First-principles data

the reaction Ir(CH2CHCH2)(CO)3(g) + 19/2 O3(g) → Ir(s) + 6 CO2(g) + 2 H2(g) + 19/2 O2(g) + 1/2 H2O(g) was studied in CCSD(T) with measured sublimation enthalpies, where its heat of reaction at 298 K (ΔH) equals -36.29 eV.
Within ωB97M-V with measured sublimation enthalpies, the reaction 1/2 [RhCl(PF3)2]2(g) + 1/2 HCOOH(g) → Rh(s) + 2 PF3(g) + 1/2 CO2(g) + HCl(g) (remark: this method missed its lab check) is found to have a heat of reaction at 298 K (ΔH) of 0.60 eV.